crystal, case, functional, remark, result
amorphous In-Ga-Zn oxide (In:Ga:Zn = 2:1:2), "O atom (bonded to 2 Ga and 1 Zn at 1.83 to 2.00 Å), defect-free, quenched sample 6", r2SCAN with semicore states, such values missed their lab check; a learned potential made the glass, NQCC C_Q for ¹⁷O 4.77 MHz
reaction SiF* → F* + Si* on Si-terminated tetragonal WSi2(112) precovered with 12.1 O per nm², simulation cell of 1.24 nm² in the surface plane, optB88-vdW//rev-vdW-DF2, "the same calculation in rev-vdW-DF2 missed its lab check on clean surfaces' barriers; the surface itself rearranges; the layer rearranges into a higher form than its reference, and a lower one may exist; an adsorbed state may be short-lived; may include a further rebuilding of the surface", "intrinsic activation energy of the surface step, from the adsorbed reactant 0.48 eV"